According to r2SCAN, monoclinic HfTiCSi (Pm, monoclinic) has an enthalpy of formation of -0.8 eV/atom.
According to LDA, cubic Cs₂PdH₆ (Fm3̄m, cubic) has an enthalpy of formation of -0.4 eV/atom.
At the HSE06 level, tetragonal LiAgAlInS₄ (I4̄, tetragonal) shows an enthalpy of formation of -1.0 eV/atom.
According to r2SCAN, trigonal Mo₂CrRuN₄ (P3̄m1, trigonal) has an enthalpy of formation of -0.2 eV/atom.